Calculated properties

DFT (r2SCAN) gives the (100) facet of NiCuBe2 in Fm-3m (spin polarization neglected) a γ_surf of 2.3 J/m2.

DFT (r2SCAN) gives the (001) facet of Cu2ZnSiO4 in I-42d a γ_surf of 1.2 J/m2.

r2SCAN+rVV10 gives the (1-10) facet of ordered Ga0.5Al1.5Te3 in P1 a γ_surf of 0.5 J/m2.

DFT (r2SCAN) gives the (21-34) facet of Er3PdCu in R3 a γ_surf of 1.2 J/m2.

DFT (r2SCAN) gives the (221) facet of TiFeIr2 in Fm-3m a γ_surf of 2.3 J/m2.

DFT (r2SCAN) predicts that the (12-2) facet of NaScHfSe4 in P21/m has a γ_surf of 0.4 J/m2.

r2SCAN+rVV10 gives the (51-2) facet of AgMgGaSe3 in Cm a γ_surf of 0.5 J/m2.

DFT (r2SCAN) gives the (11-22) facet of SrNbON in P63mc (remark: may be polar) a γ_surf of 1.0 J/m2.